- TiZr<sub>3</sub>P<sub>2</sub>Se<sub>4</sub> (Pm): DFT-LDA density of states within about 0.4 eV of the Fermi level 0.382 states/eV per atom
- CuVAs (P4/nmm): HSE06 hybrid DFT density of states within about 0.4 eV of the Fermi level 0.385 states/eV per atom